Computed values

crystal & case & method & remark & E$_b$ relative to 2 free H atoms (positive if bound), at fixed charge q = +2 [eV] & E$_b$ relative to 2 free H atoms (positive if bound), at fixed charge q = +1 [eV] & E$_b$ relative to 2 free H atoms (positive if bound), at fixed charge q = 0 [eV] & energy required to remove 2 H as free atoms, with E$_F$ at the CBM of amorphous InGaZnO$_4$ [eV] \\
\hline
single oxygen vacancy with 2 extra H near the amorphous SiO$_2$/amorphous InGaZnO$_4$ heterointerface (model 2) & 1.8 Å into the amorphous SiO2 from interface 2 & HSE06 & one site in one model; not checked against measurements & 4.97 & 4.00 & 4.63 & 4.97 \\